- Zn₄S₃Te (space group Cm, #8), under an applied pressure of 2 GPa: GLLB-SC electron effective mass 0.19 m_e
- Ge₂HfN₄ (space group Pm, #6), +3% equibiaxial strain in (010): DFT-PBE electron effective mass 0.28 m_e
- BaAl2HfO6 (space group R32): DFT-r2SCAN electron effective mass 0.59 m_e
- diopside (CaMgSi2O6) (space group C2/c), +2% biaxial strain in the (001) plane, other dimensions held: DFT-PBEsol electron effective mass 0.43 m_e
- GeSb₂O₆ (space group R3, #146): DFT-PBEsol electron effective mass 1.22 m_e
- Ge₆SiO₈ (space group P6₃mc, #186): DFT-PBE (remark: doubtful) electron effective mass 0.54 m_e
- Ag2LiScCl6 (space group Fm-3m): DFT-PBE electron effective mass 0.37 m_e
- MgZn₃O₄ (space group P3m1, #156), +1% [0001] uniaxial strain: DFT-PBEsol electron effective mass 0.20 m_e
- Cd4S2SeTe (space group Cm), -3% biaxial strain in the (001) plane, other dimensions held: DFT-PBEsol electron effective mass 0.08 m_e
- Mg₃Cd₂Zn₃Se₈ (space group Cmm2, #35): DFT-r2SCAN electron effective mass 0.16 m_e
- Sr4ZrTi3O12 (space group Pmmm), at 2 GPa: DFT-PBEsol electron effective mass 0.59 m_e
- InGaAl₂Sb₄ (space group Pmm2, #25), under an applied pressure of 4 GPa: DFT-PBEsol electron effective mass 0.13 m_e
- PbZnO2 (space group P4/nmm), +3% biaxial strain in the (001) plane: DFT (LDA) electron effective mass 0.25 m_e
- GeSiN₂O (space group Cm, #8), -1% equibiaxial strain in (001): DFT-PBEsol electron effective mass 0.45 m_e
- InSc3N4 (space group Pmm2), +3% biaxial strain in the (001) plane: DFT-r2SCAN (remark: doubtful) electron effective mass 0.37 m_e
- LuTlTe₂ (space group I4/mcm, #140): AM05 electron effective mass 0.26 m_e
- BaSrZr2O6 (space group P4/mmm), -4.5% biaxial strain in the (001) plane: DFT-PBE electron effective mass 0.47 m_e
- GaAl₂PAs₂ (space group Cm, #8), -2.25% equibiaxial strain in (001): AM05 electron effective mass 0.33 m_e
- NaLiH₂ (space group P4/mmm, #123), -1% equibiaxial strain in (001): PBE+D3(BJ) (remark: doubtful) electron effective mass 0.46 m_e
- ZnCdSeTe (space group Pmm2, #25): GLLB-SC electron effective mass 0.10 m_e
- Ba₃ZrTi₂O₉ (space group Cmm2, #35), +0.8% equibiaxial strain in (100): DFT-PBEsol electron effective mass 0.63 m_e
- ZrSiO4 (space group P21): DFT-PBE (remark: doubtful) electron effective mass 1.53 m_e
- Cs₂NaInCl₆ (space group P4/mmm, #123), under an applied pressure of 8 GPa: DFT-PBEsol electron effective mass 0.46 m_e
- ScGaAlN₃ (space group P3m1, #156): DFT-r2SCAN electron effective mass 0.26 m_e
- BiIn₃O₆ (space group R3, #146), -1.2% equibiaxial strain in (11-20): DFT-PBE electron effective mass 0.85 m_e
- W₄Se₇Te (space group P3m1, #156), +3% equibiaxial strain in (0001): GFN1-xTB (tight binding) (remark: doubtful) electron effective mass 0.74 m_e
- rutile TiO2 (space group P42/mnm), -2.4% uniaxial strain along [001], other dimensions held: DFT-r2SCAN (remark: doubtful) electron effective mass 0.83 m_e [experimental value: unstrained TiO2 (anatase, I41/amd): electron mass = 1 m_e (approximate)]
- BaSrHf2O6 (space group Fm-3m): DFT-PBEsol electron effective mass 0.46 m_e
- NbReS₄, two-dimensional structure: DFT-PBE electron effective mass 0.87 m_e
- PbCd₅S₂Se₄ (space group Cm, #8), -0.75% [010] uniaxial strain: GLLB-SC electron effective mass 0.22 m_e
- Y₃TaO₇ (space group Cmcm, #63): DFT-PBE (remark: doubtful: the result may have an error that comes from the set-up or the analysis) electron effective mass 1.44 m_e
- GaAlAsP (space group Cm, #8), under uniaxial strain of +3% in the [100] direction, other dimensions fixed: DFT (LDA) (remark: doubtful: the result may owe much to the strain of another method's geometry) electron effective mass 0.11 m_e